Simulation summary

free-standing (001)-oriented anatase TiO<sub>2</sub> film (I41/amd, 5 cation layers thick), bare by HSE06 on r2SCAN+rVV10 geometries (remark: not checked against measurements; these methods wrongly put other TiO2 phases below rutile) => E − E<sub>bulk</sub>(rutile, P42/mnm) 297.8 meV per cation, energy of the bulk counterpart above bulk rutile (P42/mnm) -91.7 meV per cation